Q: What does TASK give for the oxygen vacancy with an added sulfur atom near the interface of amorphous Al2O3 deposited on β-Ga2O3(-201) (1.1 Å into the β-Ga2O3 from interface 1) (remark: one site in one model; a metastable level in HSE06; the same calculation in HSE06 missed its lab check)?
A: The defect transition energy (+2/+1) measured upward from the top of the β-Ga2O3 valence band is 0.50 eV and the defect transition energy (+1/0) measured upward from the top of the β-Ga2O3 valence band is 0.89 eV.